Simulation summary

At the PBEsol level, Pt3Ni2 (space group P-3m1) (remark: without LO-TO splitting) shows a highest phonon wavenumber at q = 0 (without LO–TO splitting) of 268 cm^-1. At the LDA level, tetragonal NbW2 (space group I4/mmm) shows a ρ0λ within the basal plane of 8.498 10⁻¹⁶ Ω m² and a ρλ figure of merit for c-axis transport of 10.08 10⁻¹⁶ Ω m². At the PBEsol level, tetragonal Ag2AlCu (space group I-4m2) shows an electronic density of states near the Fermi level (within about 0.2 eV) of 0.299 states/eV per atom, an elastic stiffness c11 of 134.5 GPa, an elastic stiffness c12 of 144.1 GPa, an elastic stiffness c13 of 107.2 GPa, an elastic stiffness c33 of 170.6 GPa and an elastic stiffness c44 of 56.46 GPa. At the PBEsol level, trigonal ordered Si0.5Ge0.5 (space group P-3m1) (+1.2% strain applied along the [0001] axis) shows a bulk modulus K of 78 GPa.